Calculated properties

Calculations on Ge-Si bond breaking by OH⁻(aq) in SiGe modeled as a GeH₂(SiH₃)-SiH₃ cluster (3 further explicit waters, etchant at 1 mol/L, direct path with no adduct) with r2SCAN-D4/SMD//B3LYP-D4 (remark: this method missed its lab check; ωB97M-V's barriers for Ge and SiGe are far above those from measured etch rates) yield a Gibbs energy barrier at 25 °C (largest rise from the reactants or any minimum reached first) of 127.5 kJ/mol and a log10 of the Eyring rate per bond in s⁻¹ (25 °C, 1 mol/L of etchant) of -9.5. Calculations on the gas-phase reaction SnH3(NEt2) → SnH3(NHEt) + C2H4 with PBE0-D3(BJ) (remark: not checked against measurements) yield an activation enthalpy at 298 K (one step) of 250.6 kJ/mol and an activation entropy at 298 K and 1 bar (one step) of 0 J/(mol K). Calculations on C on O's site next to Mg on Ga's site in beta-Ga2O3 [C2/m] (in its lowest form at each charge) with DFT-HSE06 (remark: the pair may not be bound; not checked against measurements) yield a change in formation energy at a hydrostatic volume change of -1.5% (charge -1, Fermi level at the valence band top) of 152 meV, a change in formation energy at a hydrostatic volume change of +1.5% (charge -1, Fermi level at the valence band top) of -152 meV, a change in formation energy at +2% biaxial strain in the (001) plane (charge -1, Fermi level at the valence band top) of -716 meV, a change in formation energy at -1% strain under uniaxial stress along [100] (charge -1, Fermi level at the valence band top) of 139 meV and a change in formation energy at +1% strain under uniaxial stress along [100] (charge -1, Fermi level at the valence band top) of -136 meV. With r2SCAN+rVV10, we obtain for a free-standing HfO₂ slab (parent phase: polar orthorhombic Pca21, orientation: (001), cation layers: 6) (polar axis c, 1×2 cell, with 2 × (OH⁻ added on the positive face and H⁺ added on the negative face), doped with 1 Zr for Hf per 52 Å² cell, dopants in the outermost cation layer at the polarization's positive face) (remark: not checked against measurements; sensitive to the arrangement of H; the k-mesh can miss a band edge) an ionisation energy (polarization's positive face) of 6.92 eV, an ionisation energy (polarization's negative face) of 5.82 eV, an electron affinity (polarization's positive face) of 2.74 eV, an electron affinity (polarization's negative face) of 1.64 eV and a calculated band gap (counting any surface states) of 4.18 eV. Calculations on the gas-phase reaction Sn(OMe)4 + HF → SnF(OMe)3 + MeOH with transition-state theory on r2SCAN-D4//PBE0-D3(BJ) (remark: not checked against measurements; the saddle lies below the separated products; the reactants first form a complex; the barrier from the reactants' complex may be much higher; at the collision or kT/h limit) yield a log10 of the rate per molecule in s⁻¹ under 100 Pa of the co-reactant (200 °C) of 6.9 and a log10 of the rate per molecule in s⁻¹ under 100 Pa of the co-reactant (300 °C) of 6.9. With DD-PBE0 on HSE06 geometries, we obtain for an arsenic substitutional on oxygen in monoclinic HfO₂ (charge 0, spin 1/2, on the O site with 3 Hf at a mean 2.08 Å, about C1 symmetry, nucleus: O with 3 Hf at 2.06 to 2.14 Å, 3.14 Å from the atom with the most spin) (remark: this charge is never the stable one) an isotropic ¹⁷O hyperfine coupling a of -10.1 MHz, an axial ¹⁷O hyperfine coupling b (A∥ = a + 2b) of -3.36 MHz, a quadrupole coupling eQVzz/h of ¹⁷O of -0.82 MHz and a net spin on the atom (in its Voronoi cell) of 0.032 electrons. Calculations on wurtzite AlN carrying Hf on the cation sublattice at 2.08% site occupancy and C on the anion sublattice at 2.08% site occupancy (stress-free, one quasi-random Al47HfCN47 cell) with DFT-r2SCAN (remark: the same calculation in r2SCAN+rVV10 missed its lab check) yield an electromechanical coupling kt² of 8.0 %. Calculations on a barium substitutional on silicon in β-SiC (charge +2, 4 unpaired electrons, no free-carrier scattering, 1e20 defects/cm³) with PBEsol (partly with r2SCAN force constants) + T-matrix and Boltzmann transport (remark: the same calculation in r2SCAN missed its lab check on dopants that give free carriers; the defect's scattering is probably a little low; leaves out scattering by the defect's spin or reorientation) yield a mean phonon-defect scattering rate (2 THz) of 8.8 ns⁻¹, a mean phonon-defect scattering rate (3 THz) of 970 ns⁻¹, a mean phonon-defect scattering rate (4 THz) of 59 ns⁻¹, a mean phonon-defect scattering rate (6 THz) of 56 ns⁻¹, a mean phonon-defect scattering rate (8 THz) of 140 ns⁻¹ and a mean phonon-defect scattering rate (12 THz) of 120 ns⁻¹. With ωB97M-V//r2SCAN+rVV10, we obtain for the reaction Ga(NH3)2* + 3 F* → Ga vacancy + GaF3(NH3)2(g) at a top Ga atom (originally bonded to 5 F) on GaF3(01-12) at its fivefold site (2.01 nm² cell) (remark: not checked against measurements; a state may be metastable) a desorption energy of the etch product of 4.68 eV. Calculations on a C atom (in a molecule with no bond to the surface; bonded to 2 H and 2 C; one of 2 alike) of intact adsorbed Ru(EtCp)2 on NiAl(110) (clean surface) (coverage 1.08 per nm²) with r2SCAN ΔSCF on r2SCAN+rVV10 geometries (remark: not checked against measurements; the hole is probably overscreened in this small cell) yield a core-level C 1s binding-energy shift (relative to C bonded to 2 H and 2 C in gaseous Ru(EtCp)2, after adding the adsorbate-free surface's work function) of -0.37 eV and a final-state (screening) part of the C 1s shift (relative to C bonded to 2 H and 2 C in gaseous Ru(EtCp)2, after adding the adsorbate-free surface's work function) of -0.89 eV. Calculations on the reaction SiCl2(g) → SiCl2* (addition to dangling bonds; the Si atom bridges the two sites) at the two atoms of one dimer (bare Ge and bare Ge) on clean germanium (001) surface with a 2×1 reconstruction (2.56 nm² cell) with r2SCAN+rVV10 (remark: not checked against measurements) yield a reaction energy (from the separated reactants to the product) of -2.24 eV. With r2SCAN ΔSCF on r2SCAN+rVV10 geometries, we obtain for an N atom (bonded to H and 2 C, and to Ir of the surface) of intact adsorbed HNMe2 on O-covered Ir(111) (0.25 ML, fcc sites, 2×2) (coverage 0.98 per nm²) (remark: not checked against measurements) a core-level N 1s binding-energy shift (relative to N bonded to H and 2 C in gaseous HNMe2, after adding the adsorbate-free surface's work function) of 0.66 eV, an initial-state part of the N 1s shift (relative to N bonded to H and 2 C in gaseous HNMe2, after adding the adsorbate-free surface's work function) of 3.75 eV and a final-state (screening) part of the N 1s shift (relative to N bonded to H and 2 C in gaseous HNMe2, after adding the adsorbate-free surface's work function) of -3.09 eV.